First-principles data

At the DFT-PBEsol level, FrLiHgS2 in I-4m2, No. 119 (remark: doubtful) shows an εs of 13.8. At the DFT-HSE06 level, ordered Cu2HgSi0.5Ge0.5S4 in Pm, No. 6 (uniaxially strained by +0.5% along [100]) shows a calculated minimum direct band gap of 1.462 eV, a strain energy per atom of 0.182 meV/atom and a uniaxial stress (+ tensile, − compressive) of 0.589 GPa. At the SG4 level, MgLa2Al in Fm-3m, No. 225 shows a DOS within ~0.2 eV of EF of 0.831 states/eV per atom and a mean Fermi velocity ⟨vF⟩ of 2.817 10⁵ m/s. At the DFT-PBEsol level, Na2HgS2 in I4/mmm, No. 139 shows a calculated bandgap of 1.54 eV. At the GAM level, KCdP in P6_3/mmc, No. 194 shows a Debye temperature from elastic wave velocities of 246.9 K. At the CAM-B3LYP level, CdI2-type HfSe2 (uniaxially strained by -1.5% along [11-20]) shows a calculated bandgap of 3.52 eV. When unstrained HfSe2 (P-3m1) is measured, the band gap is 1.1 eV. At the HSE06+BSE level, Na2TlInCl4 in P2/m, No. 10 (keeping the Na2TlInBr4 lattice) shows an Eb (lowest direct exciton) of 1.091 eV, a lowest optically allowed excitonic transition energy of 3.033 eV and a real part of the complex refractive index at 589 nm with excitonic effects of 2.120. According to DFT-PBEsol, Ti2NbMo3N6 in R3, No. 146 has a compression modulus of 342 GPa. At the DFT (LDA) level, Ca3MgCu2 in P4/mmm (+1% biaxial strain in the (100) plane, other dimensions held) shows a DOS within ~0.2 eV of EF of 0.820 states/eV per atom, a strain energy per atom of 1.207 meV/atom and a mean in-plane normal stress in the tension-positive convention of 0.848 GPa. At the DFT-HSE06 level, ordered AuIn0.75Ga0.25O2 in P-3m1, No. 164 shows a calculated minimum direct band gap of 2.508 eV. According to DFT (LDA), K2BeGeTe4 in I-4, No. 82 (under biaxial strain of +3% in the (001) plane, other dimensions fixed) has a strain energy per atom of 11.82 meV/atom and a mean in-plane normal stress in the tension-positive convention of 1.955 GPa. According to MN15-L, Ba2CrO4 in I4/mmm, No. 139 (keeping the Ba2MoO4 lattice) has a DOS within ~0.2 eV of EF of 0.579 states/eV per atom, a spin polarization near the Fermi level of 100 % and a largest on-site spin moment of 2.429 μ_B. According to DFT-HSE06, Mo2RhPt in Pmmm, No. 47 has a lowest optical-branch frequency at the BZ center (negative for an imaginary mode) of 116.0 1/cm. According to PET-OMat-S (machine-learned potential), ordered Ca2Sb0.5As0.5 in P4/mmm, No. 123 has an elastic stiffness coefficient c44 of 18.19 GPa, a VRH Poisson's ratio of 0.239, a longitudinal sound velocity vl (polycrystalline) of 4.587 km/s, a transverse sound velocity vt of the polycrystalline aggregate of 2.686 km/s and a Debye temperature from elastic wave velocities of 281.6 K. At the optB88-vdW level, NiCu2 in P-3m1 shows a basal-plane ρλ of 6.583 10⁻¹⁶ Ω m² and a ρ × λ parallel to the c axis of 10.12 10⁻¹⁶ Ω m². At the DFT-r2SCAN level, SnSi5 in Cmc21 shows a compression modulus of 73 GPa. At the DFT-r2SCAN level, IrNi in Pm-3m, No. 221 shows a ΔHf of 0.14 eV atom⁻¹. According to DFT-HSE06, Au4CuSi in Cmmm, No. 65 (keeping the Au4CuGa lattice) has a calculated bandgap of 0.00 eV. At the DFT-PBEsol level, ordered RbLaS0.5Se1.5 in P3m1, No. 156 shows a ΔHf of -1.81 eV atom⁻¹. At the N12 level, ZrScPd4Zn6 in I4mm, No. 107 shows a cell volume per atom of 15.4 Å³ per atom. According to DFT-r2SCAN, Rh2In2Sn in P-3m1, No. 164 (remark: without LO-TO splitting) has a highest-frequency Γ mode without LO–TO splitting of 195 1/cm. According to rigid-ion Morse (force field), MgZn2O3 in I4/mmm, No. 139 ((001) plane strained biaxially by +0.8%) has a cell volume per atom of 9.3 Å³ per atom. At the r²SCAN50 level, ordered Cd0.6Hg0.4S0.8Te0.2 in Imm2, No. 44 (under an applied pressure of 1 GPa) shows a calculated bandgap of 2.98 eV. At the DFT-HSE06 level, SrAg2Se2 in P-3m1, No. 164 shows a calculated bandgap of 1.49 eV.